When Y₄AsP₂Te (space group Cmmm, no. 65) is calculated with r2SCAN+SOC, the D(E) averaged from about 0.2 eV below to about 0.2 eV above E_F is 0.215 states/eV per atom.